Calculated properties

crystal, system, theory, remark, result
the reaction MoCp(CO)2(NO)* → Mo(cyclo[CCHCHCHCH])(CO)2(NO)* + H* on Mo(110) precovered with 1.1 (Cp) per nm², 1.75 nm² cell, rev-vdW-DF2, "this method missed its lab check on clean surfaces' barriers; the barrier may be too high, as the path starts above the reactants' lowest state", ETS − E(gas-phase reactant) -4.03 eV
reaction Rh(acac)(CO)2* → Rh(acac)(CO)* + CO* on Rh(111) precovered with 23.5 B per nm², "1.57 nm² cell, acac: acetylacetonate", RPBE//rev-vdW-DF2, "the layer has a lower arrangement that the search missed; the surface itself rearranges; the search may have missed a lower arrangement of the layer; only an estimate, as no saddle converged", "ETS − E(gas-phase reactant) -0.52 eV; ΔΔE_TS (covered − clean, each vs. gas phase) -0.08 eV"